Calculations on orthorhombic Cr3GeC (#63) with r2SCAN meta-GGA yield an average volume per atom of 11.8 Å³/atom. With r2SCAN meta-GGA, we obtain for TiNbRu2 (P4/mmm) an average volume per atom of 15.0 Å³/atom.